Calculated properties

- orthorhombic HfTa₃Si₂ (space group Fmm2, No. 42): DFT-PBEsol (remark: without LO-TO splitting) highest phonon wavenumber at q = 0 (without LO–TO splitting) 418 cm-1
- trigonal TiMo₃Se₂Te₆ (space group P3m1, No. 156): rVV10 (remark: without LO-TO splitting) highest phonon wavenumber at q = 0 (without LO–TO splitting) 298 cm-1
- orthorhombic GaAl₃P₃Sb (space group Amm2, No. 38): DFT (r2SCAN) (remark: without LO-TO splitting) highest phonon wavenumber at q = 0 (without LO–TO splitting) 415 cm-1
- orthorhombic Y₂ScInN₄ (space group Cmmm, No. 65), pressurized to 8 GPa: DFT-PBEsol (remark: without LO-TO splitting) highest phonon wavenumber at q = 0 (without LO–TO splitting) 647 cm-1